Computed values

* YCd2SbO6 (R3), point defect Sn(Sb), site fraction 1/4: DFT-HSE06 net spin magnetic moment per cell 1 μB, maximum local spin moment 0.190 μB
* Ga4SnSb2Te (Fmm2): DFT-r2SCAN modulus of rigidity (Hill average) 29.25 GPa, E_Hill 72.79 GPa, ν_VRH 0.244, longitudinal wave speed c_L in a polycrystal 3.992 km/s, v_t (polycrystal) 2.322 km/s, θ_D from the mean sound velocity 248.5 K
* CrIr3 (P63/mmc), neutral Cr vacancy, 24-atom cell: r²SCAN-L N(E) within ~0.4 eV of E_F 0.838 states/eV per atom, spin polarisation near the Fermi level 11.35 %, maximum local spin moment 1.122 μB
* Ra2Bi3SbO12 (C2): DFT-r2SCAN average distance from Bi to its 6 nearest neighbors 2.120 Å, average distance from Sb to its 6 nearest neighbors 2.006 Å
* TiSi4TaC6 (P3m1), Ga substituting for Si (site 1 of 4), 1 in 16: DFT-r2SCAN length of lattice vector a 3.176 Å, unit-cell parameter c 15.82 Å, avg. dopant–NN distance (4 neighbors) 2.030 Å, relative change in mean atomic volume 0.656 %
* CoNiAuAgSn4 (Cm): DFT-PBEsol B_0 109 GPa
* TaRh2Zn (I4/mmm): DFT-HSE06 N(E) within ~0.2 eV of E_F 0.246 states/eV per atom, mean Fermi velocity ⟨v_F⟩ 7.959 10⁵ m/s
* MgCd3SeTe3 (Pmm2), neutral Te vacancy (site 1 of 3), 32-atom cell: DFT-r2SCAN theoretical max. energy gap near E_F 1.489 eV, theoretical HOMO-LUMO gap 1.489 eV
* HfWSi2C4 (P3m1): HSE12s+SOC theoretical bandgap 0.00 eV
* IrBiSb (P-1), point defect Bi(Sb)^{×}, 36-atom supercell: DFT (LDA) theoretical HOMO-LUMO gap 0.000 eV
* Sc3SeS2(001) (Immm), 22.2 Å thick layer: DFT (LDA) N(E) within ~0.2 eV of E_F 0.643 states/eV per atom
* Fe3Co5(11-20) (P3m1), 6.1 Å thick layer: DFT-HSE06 theoretical bandgap 0.00 eV